Computed values

Formula	Symmetry	System	Theory	Lattice parameter a [angstrom]	Cell length c [angstrom]	ρ_calc [g/cc]	Nearest-neighbor distance averaged over all atoms [angstrom]	Distance from tellurium to the closest atom in its first coordination shell [angstrom]	Longest center-to-vertex distance in the Te coordination polyhedron [angstrom]
In2GeGa2Te5	R3m	-1% biaxial strain in the (0001) plane	DFT-PBEsol	4.198	51.89	6.791	2.954	2.876	3.080